{"compound": "an interstitial O2 molecule in amorphous InGaZnO4", "system": "at a site beside a void where it rests at charge 0 as a triplet O2 molecule, with O bonded to no metal, and O bonded to Zn at 2.25 Å", "method": "r²SCAN", "remark": "a learned potential made the glass; not checked against measurements, and a related check on crystals missed; one site in one model", "effective correlation energy U [eV]": 0.37}